Q: What does DFT-PBEsol give for TiNb3Ni4 [I4mm]?
A: The longitudinal sound velocity vl (polycrystalline) is 5.966 km s⁻¹, the transverse elastic wave velocity in the polycrystal is 2.991 km s⁻¹ and the θD from the mean sound velocity is 416.0 K.

Q: What does DFT-r2SCAN give for PtMg4Si2 [R-3m]?
A: The density of states within about 0.4 eV of the Fermi energy is 0.331 states/eV per atom.

Task: estimate the DFT-r2SCAN result for Pd3Pt4Mn [I4/mmm].
Answer: lattice constant a 3.891 Å and c lattice constant 15.85 Å

Q: What does DFT-HSE06 give for In6P5As [C2]?
A: The volume is 26.1 Å3/atom.

Task: estimate the PET-OMAD-S (machine-learned potential) result for the neutral nitrogen self-interstitial in Ti2Zr3Hf3N8 [Cm] (48-atom cell, from the pure elements).
Answer: ΔEf 3.12 eV

Task: estimate the DFT-PBEsol result for Hf substituting for Sc in ScMnAsO [P4/nmm] (1 in 8) (remark: doubtful).
Answer: net spin magnetic moment per cell 12.02 Bohr magnetons

Task: estimate the SCAN+rVV10 result for a silicon substitutional on platinum in A15 PtMo3 (1 in 8).
Answer: density of states within about 0.4 eV of the Fermi energy 0.884 states/eV per atom

Task: estimate the DFT-PBEsol result for a rhodium substitutional on germanium in In2Ge2O7 [Fd-3m] (1 in 8) (remark: doubtful).
Answer: computed largest gap near EF 0.594 eV
Experiment gives undoped In2Ge2O7 (C2/m) a band gap of 4.43 eV.

Task: estimate the DFT-PBEsol result for Sn2InSe4 [I-42d].
Answer: density of states within about 0.4 eV of the Fermi energy 0.288 states/eV per atom

Task: estimate the DFT-HSE06 result for Zn2PtTi5 [I4/mmm] (remark: doubtful: it includes the strain energy of another functional's geometry).
Answer: E_form -0.31 eV atom⁻¹

Task: estimate the DFT-HSE06 result for CaAu2AgAl2 [P-3m1].
Answer: density of states within about 0.2 eV of the Fermi energy 0.303 states/eV per atom

Q: What does DFT-HSE06 give for a neutral missing gallium atom (site 1 of 3) in Ga4Zn3Sr2Si [P-4m2] (30-atom cell, from the pure elements) (remark: doubtful: it includes the strain energy of another functional's geometry)?
A: The ΔEf is 1.18 eV.

Task: estimate the HSEsol result for the (110) surface of RhAsS [P213] (8.1 Å film).
Answer: computed electronic band gap 0.40 eV
As measured, bulk RhAsS (phase not stated) has a band gap of 1.2 eV.

Q: What does DFT-PBEsol give for a neutral missing indium atom in Al2In3Sc3N8 [P3m1] (32-atom cell, from the pure elements) (remark: doubtful)?
A: The ΔEf is 6.24 eV.

Q: What does HSEsol give for the (100) surface of Zr3CoGe2 [Pnma] (5.3 Å film)?
A: The computed electronic band gap is 0.00 eV.

Task: estimate the DFT-PBEsol result for a neutral Cl vacancy in Cs2TlTiCl6 [R-3] (30-atom cell, from the pure elements).
Answer: ΔEf 2.97 eV

Q: What does DFT-r2SCAN give for a phosphorus substitutional on oxygen (4-fold site) in perovskite ZnGeO3 [Pnma] (1 in 24)?
A: The net spin magnetic moment per cell is 1 Bohr magnetons and the largest on-site spin moment is 0.345 Bohr magnetons.

Task: estimate the DFT-PBEsol result for Sr4PSbCl2 [P2/m].
Answer: bulk elastic modulus 29 GPa

Q: What does DFT-r2SCAN give for a neutral Zn vacancy in Pd6CuZn2 [Fmmm] (27-atom cell, from the pure elements)?
A: The ΔEf is 2.56 eV.

Task: estimate the DFT-r2SCAN result for L12 Rh3Nb(1 1 1) surface (6.7 Å film).
Answer: density of states within about 0.2 eV of the Fermi energy 0.986 states/eV per atom

Q: What does DFT-HSE06 give for a strontium substitutional on actinium in AcLi2NaP2 [P-3m1] (11.1% Sr)?
A: The computed ε(lowest unoccupied) − ε(highest occupied) is 0.000 eV.

Q: What does DFT-r2SCAN give for a germanium substitutional on tin (site 1 of 2) in Sn3CuPd12 [P4/mmm] (1 in 6)?
A: The energy of substitution is 0.39 eV.

Q: What does DFT-HSE06 give for Ga5Co2La [Immm]?
A: The density of states within about 0.2 eV of the Fermi energy is 0.394 states/eV per atom.

Task: estimate the HISS+SOC result for an atomically thin sheet of MoW4S6Te4 [Cm] (2 layers).
Answer: computed minimum vertical band gap 1.079 eV

Task: estimate the DFT-PBEsol result for a magnesium substitutional on vanadium in V2ZnO6 [C2] (1 in 8).
Answer: net spin magnetic moment per cell 3 Bohr magnetons and largest on-site spin moment 0.955 Bohr magnetons

Task: estimate the DFT-HSE06 result for Sn2CdPd3Gd3 [Amm2] (remark: doubtful).
Answer: energy of mixing ΔE_mix (reference states: GdPdSn and GdPdCd, both in space group P-62m) 10.70 meV per atom

Task: estimate the DFT-HSE06 result for As substituting for Nb in ferroelectric LiNbO3 [R3c] (1 in 8).
Answer: lattice constant a 5.096 Å, c lattice constant 13.68 Å, average bond length at the dopant site (6 nearest neighbors) 1.869 Å and per-atom volume change ΔV/V0 -2.611 %

Task: estimate the DFT-PBEsol result for a copper substitutional on zirconium (4-fold site) in Zr3GeO8 [I-42m] (1 in 12).
Answer: net spin magnetic moment per cell 1 Bohr magnetons and largest on-site spin moment 0.426 Bohr magnetons

Task: estimate the r2SCAN+D3(BJ) result for a magnesium substitutional on bismuth (next to 6 Te) in Bi2Sb4Se3Te6 [P3m1] (1 in 6).
Answer: lattice constant a 4.211 Å, c lattice constant 30.38 Å, average bond length at the dopant site (6 nearest neighbors) 2.987 Å and per-atom volume change ΔV/V0 -1.170 %

Q: What does MACE-MPA-0 (machine-learned potential) give for SnAuSb [R3]?
A: The bulk elastic modulus is 50 GPa.

Q: What does DFT-PBEsol give for PtRu [P-6m2]?
A: The density of states within about 0.2 eV of the Fermi energy is 1.349 states/eV per atom and the mean Fermi velocity ⟨vF⟩ is 3.672 10⁵ m/s.

Task: estimate the PET-OMat-S (machine-learned potential) result for the (110) surface of MnRuCoGa [F-43m] (4.1 Å film).
Answer: surface energy γ 1.98 J m⁻²